Computed values

BSe (No. 164) was studied in HSEsol, where its calculated energy band gap equals 2.8 eV. The point defect Zr_{V} in BaMgAg2V2O8 (No. 147) (16.7% Zr substitution) was studied in DFT-PBEsol (remark: doubtful), where its net spin magnetisation per cell equals 0.186 μB and its maximum spin magnetic moment on a single atom equals 0.148 μB. Within DFT-PBEsol, ordered Cd0.25Hg0.75Se (No. 215) is found to have an enthalpy of formation of -0.3 eV per atom. GdPdAl (P-62m) was studied in optPBE-vdW, where its magnetic moment equals 2.4 Bohr magnetons per atom.